Calculated properties

* monoclinic RbAg3Te2 (rubidium silver telluride) in C2/m, (111) face: r2SCAN+rVV10 E_surf 0.38 J m-2
* tetragonal Tb-Ta-Os compound TbTa2Os2(103) slab in I4/mmm: DFT-r2SCAN E_surf 2.16 J m-2
* orthorhombic Zr-Pd-Sn compound ZrPdSn(210) slab in Pnma: DFT-r2SCAN (remark: perhaps lowered by a distortion) E_surf 1.45 J m-2
* monoclinic Sm(IO3)3 (samarium iodate) in P2_1/c, (011) face: DFT-r2SCAN E_surf 0.40 J m-2
* tetragonal Y2Sc2Ga2O (yttrium scandium gallium oxide) in I4/mmm, (001) face: DFT-r2SCAN E_surf 0.87 J m-2
* cubic Ir2BeSi (iridium beryllium silicide) in Fm-3m, (110) face: DFT-r2SCAN E_surf 1.58 J m-2
* orthorhombic Ba4MgSi2N6(011) slab in Fddd: r2SCAN+rVV10 E_surf 0.74 J m-2
* FeCo4Ga in P3m1, (10-11) surface: DFT-r2SCAN E_surf 2.34 J m-2
* triclinic Mg7In8CrF40 (magnesium indium chromium fluoride) in P-1, (111) face: DFT-r2SCAN E_surf 0.84 J m-2
* zircon lutetium orthovanadate(101) slab: r2SCAN+rVV10 E_surf 1.24 J m-2
* Zr2Fe3Ge in P63/mmc, (21-30) surface: DFT-r2SCAN E_surf 2.26 J m-2
* orthorhombic PbCuO2 (lead copper oxide) in Imma, (121) face: DFT-r2SCAN E_surf 0.63 J m-2